First-principles data

## monoclinic Se8S (P2/c, No. 13), temperature: 600, bands: hse06, carriers: holes, doping: 19
phonons at Γ and the response to a field (r²SCAN+rVV10) results
static dielectric constant ε_s (AMSET input): 8.9
effective PO phonon energy ħω_PO: 16 meV

## monoclinic AgAuSb2Te2 (Cc, No. 9), temperature: 300, bands: hse06, carriers: holes, doping: 19
phonons at Γ and the response to a field (r²SCAN+rVV10) results
static dielectric constant ε_s (AMSET input): 33.5
effective PO phonon energy ħω_PO: 13 meV

## monoclinic zinc gold indium telluride (Zn2AuInTe4) (Pc, No. 7), temperature: 300, bands: hse06, carriers: electrons, doping: 19
phonons at Γ and the response to a field (r²SCAN+rVV10) results
static dielectric constant ε_s (AMSET input): 12.2
effective PO phonon energy ħω_PO: 20 meV

## monoclinic CuAuAs2Te2 (P2_1/c, No. 14)
phonons at Γ and the response to a field (r²SCAN+rVV10) results
static dielectric constant ε_s (AMSET input): 31.3
effective PO phonon energy ħω_PO: 13 meV

## orthorhombic copper mercury aluminum telluride (CuHg2AlTe4) (Pmn2_1, No. 31)
phonons at Γ and the response to a field (r²SCAN+rVV10) results
static dielectric constant ε_s (AMSET input): 15.4
effective PO phonon energy ħω_PO: 12 meV

## tetragonal Cu2HgSiTe4 (I-4, No. 82), temperature: 600, bands: hse06, carriers: electrons, doping: 19
phonons at Γ and the response to a field (r²SCAN) results
static dielectric constant ε_s (AMSET input): 16.6
effective PO phonon energy ħω_PO: 11 meV

## NaSbTeSe (R3m), temperature: 900, bands: hse06, carriers: holes, doping: 19
phonons at Γ and the response to a field (r²SCAN+rVV10) results
static dielectric constant ε_s (AMSET input): 73.7
effective PO phonon energy ħω_PO: 22 meV

## AgAuInGaTe3Se (P1), temperature: 900, bands: hse06, carriers: holes, doping: 19
phonons at Γ and the response to a field (r²SCAN) results
static dielectric constant ε_s (AMSET input): 13.6
effective PO phonon energy ħω_PO: 16 meV

## cubic LiZrPtIn intermetallic (F-43m, No. 216), temperature: 600, bands: hse06, carriers: holes, doping: 19
phonons at Γ and the response to a field (r²SCAN) results
static dielectric constant ε_s (AMSET input): 24.9
effective PO phonon energy ħω_PO: 24 meV

## orthorhombic Y3AlPo6 (Cmc2_1, No. 36), temperature: 900, bands: hse06, carriers: holes, doping: 19
phonons at Γ and the response to a field (r²SCAN) results
static dielectric constant ε_s (AMSET input): 16.3
effective PO phonon energy ħω_PO: 19 meV

## monoclinic ordered HgAs1.5P0.5 (P2_1, No. 4)
phonons at Γ and the response to a field (r²SCAN) results
static dielectric constant ε_s (AMSET input): 19.7
effective PO phonon energy ħω_PO: 9 meV

## rhombohedral barium thorium copper antimonide (Ba3Th3Cu6Sb8) (R3, No. 146), temperature: 300, bands: hse06, carriers: holes, doping: 19
phonons at Γ and the response to a field (r²SCAN+rVV10) results
static dielectric constant ε_s (AMSET input): 28.7
effective PO phonon energy ħω_PO: 14 meV

## Sn3As4 (P-43m), temperature: 900, bands: hse06, carriers: electrons, doping: 19
phonons at Γ and the response to a field (r²SCAN) results
static dielectric constant ε_s (AMSET input): 17.0
effective PO phonon energy ħω_PO: 24 meV

## rhombohedral thallium scandium selenide (TlScSe2) (R-3m, No. 166), temperature: 300, bands: hse06, carriers: electrons, doping: 19
phonons at Γ and the response to a field (r²SCAN+rVV10) results
static dielectric constant ε_s (AMSET input): 25.9
effective PO phonon energy ħω_PO: 22 meV

## orthorhombic strontium aluminum antimonide (Sr5Al2Sb6) (Pbam, No. 55), temperature: 300, bands: hse06, carriers: electrons, doping: 19
phonons at Γ and the response to a field (r²SCAN+rVV10) results
static dielectric constant ε_s (AMSET input): 16.3
effective PO phonon energy ħω_PO: 19 meV

## tetragonal Hg2GeTe4 (I-4, No. 82), temperature: 600, bands: hse06, carriers: electrons, doping: 19
phonons at Γ and the response to a field (r²SCAN+rVV10) results
static dielectric constant ε_s (AMSET input): 19.0
effective PO phonon energy ħω_PO: 12 meV

## tetragonal calcium lead selenide (CaPb4Se5) (I4/m, No. 87), temperature: 600, bands: hse06, carriers: holes, doping: 19
phonons at Γ and the response to a field (r²SCAN+rVV10) results
static dielectric constant ε_s (AMSET input): 75.5
effective PO phonon energy ħω_PO: 19 meV

## monoclinic gold monosulfide (AuS) (C2/m, No. 12), temperature: 600, bands: hse06, carriers: holes, doping: 19
phonons at Γ and the response to a field (r²SCAN+rVV10) results
static dielectric constant ε_s (AMSET input): 11.7
effective PO phonon energy ħω_PO: 32 meV

## monoclinic Te7S2 (C2, No. 5), temperature: 300, bands: hse06, carriers: electrons, doping: 19
phonons at Γ and the response to a field (r²SCAN+rVV10) results
static dielectric constant ε_s (AMSET input): 25.7
effective PO phonon energy ħω_PO: 13 meV

## rhombohedral KBiTeSe (R3m, No. 160), temperature: 900, bands: hse06, carriers: holes, doping: 19
phonons at Γ and the response to a field (r²SCAN+rVV10) results
static dielectric constant ε_s (AMSET input): 34.2
effective PO phonon energy ħω_PO: 19 meV

## monoclinic Cd2Te3O8 (C2/c, No. 15), temperature: 900, bands: hse06, carriers: electrons, doping: 19
phonons at Γ and the response to a field (r²SCAN) results
static dielectric constant ε_s (AMSET input): 15.0
effective PO phonon energy ħω_PO: 43 meV

## orthorhombic Cu2GeO3 (Cmc2_1, No. 36), temperature: 600, bands: hse06, carriers: holes, doping: 19
phonons at Γ and the response to a field (r²SCAN+U) results
static dielectric constant ε_s (AMSET input): 6.7
effective PO phonon energy ħω_PO: 41 meV

## Ag2MgGeTe4 (Pc)
phonons at Γ and the response to a field (r²SCAN) results
static dielectric constant ε_s (AMSET input): 10.8
effective PO phonon energy ħω_PO: 21 meV

## monoclinic barium gallium nitride (Ba3GaN3) (P2_1/c, No. 14), temperature: 900, bands: hse06, carriers: electrons, doping: 19
phonons at Γ and the response to a field (r²SCAN) results
static dielectric constant ε_s (AMSET input): 30.2
effective PO phonon energy ħω_PO: 39 meV

## tetragonal AgInSiTe4 (I-4, No. 82), temperature: 900, bands: hse06, carriers: electrons, doping: 19
phonons at Γ and the response to a field (r²SCAN) results
static dielectric constant ε_s (AMSET input): 11.6
effective PO phonon energy ħω_PO: 19 meV

## monoclinic Ba3C4N2 (P2_1/c, No. 14), temperature: 900, bands: hse06, carriers: electrons, doping: 19
phonons at Γ and the response to a field (r²SCAN) results
static dielectric constant ε_s (AMSET input): 24.6
effective PO phonon energy ħω_PO: 27 meV

## Bi2GaAsTe6 (R-3)
phonons at Γ and the response to a field (r²SCAN+rVV10) results
static dielectric constant ε_s (AMSET input): 28.9
effective PO phonon energy ħω_PO: 14 meV

## rhombohedral thallium indium diselenide (TlInSe2) (R3m, No. 160), temperature: 300, bands: hse06, carriers: electrons, doping: 19
phonons at Γ and the response to a field (r²SCAN) results
static dielectric constant ε_s (AMSET input): 36.4
effective PO phonon energy ħω_PO: 19 meV

## tetragonal barium lanthanum zinc telluride (BaLa2ZnTe5) (I4/mcm, No. 140), temperature: 900, bands: hse06, carriers: electrons, doping: 19
phonons at Γ and the response to a field (r²SCAN) results
static dielectric constant ε_s (AMSET input): 25.1
effective PO phonon energy ħω_PO: 15 meV

## monoclinic copper scandium selenide (Cu9Sc5Se12) (Pm, No. 6)
phonons at Γ and the response to a field (r²SCAN+rVV10) results
static dielectric constant ε_s (AMSET input): 19.2
effective PO phonon energy ħω_PO: 30 meV

## pyrite-type platinum diphosphide (Pa-3, No. 205), temperature: 600, bands: hse06, carriers: electrons, doping: 21
phonons at Γ and the response to a field (r²SCAN) results
static dielectric constant ε_s (AMSET input): 19.9
effective PO phonon energy ħω_PO: 40 meV

## rhombohedral ordered Hg0.25Cd0.75Se2 (R-3, No. 148), temperature: 600, bands: hse06, carriers: electrons, doping: 19
phonons at Γ and the response to a field (r²SCAN+rVV10) results
static dielectric constant ε_s (AMSET input): 20.9
effective PO phonon energy ħω_PO: 12 meV